Crystal, Symmetry, Functional, Bulk modulus [GPa]
Pd₂Mg, Cmcm, r²SCAN+rVV10, 133
Zn₃Co₄V, P4/mmm, r²SCAN, 155
Sn₂MgSb₂, Cmc2₁, r²SCAN+rVV10, 36
brownmillerite In₂Sr₂O₅, Ima2, PBEsol, 107
double perovskite UZnSr₂O₆, -, r²SCAN, 127
CdMgTeS, P3m1, r²SCAN+rVV10, 47
CoTc₈, I4/mmm, r²SCAN, 301
nickel(II) metavanadate, P1̄, r²SCAN+U+rVV10, 114